First-principles data

Within WC, CaScTaAu2 (I-4m2) (on the lattice of CaScTaIr2) is found to have a theoretical band gap of 0.00 eV.
CsNa₂LaCl₆ (R3, rhombohedral) was studied in LDA, where its volume equals 27.8 Å³ per atom.